Simulation summary

Li2O6TiW [No. 146]
functional: r2SCAN
average volume per atom: 10.0 Å³/atom

K2O3Pb2 [No. 199]
functional: r²SCAN+rVV10
wavenumber of the softest optical phonon: 57 1/cm
highest phonon frequency at Γ with the non-analytical term correction: 622 1/cm
frequency of K vibrating in phase with its periodic images: 142 1/cm

Ba6Nb2O18Sn3Zn [No. 139]
functional: HSE06
calculated E_g^dir: 3.52 eV
bandgap calculated with spin–orbit coupling (SOC): 3.52 eV

AsBaIr [No. 198]
functional: r2SCAN
crystal density: 8.94 g/cm^3
energy above the lowest-energy combination of other phases: -37 meV atom⁻¹
cohesive energy of the solid: 4.93 eV/atom
Fermi-level density of states: 0.26 per eV per atom

InLiTe2 [No. 156]
functional: r²SCAN+rVV10
remark: without LO-TO splitting
ω_max(Γ): 329 1/cm

HfSb2Se5 [No. 164]
functional: r²SCAN+D4
crystal density: 6.27 g/cm^3
energy above the lowest-energy combination of other phases: 36 meV atom⁻¹

CuGaK2P2 [No. 72]
functional: r²SCAN+rVV10 with independent particles and HSE06's gap, at long wavelengths
static birefringence Δn (IPA): 0.315
independent-particle refractive index in the long-wavelength limit: 2.85

Sc4Se4S [I4/m]
functional: r2SCAN
calculated bandgap: 0.00 eV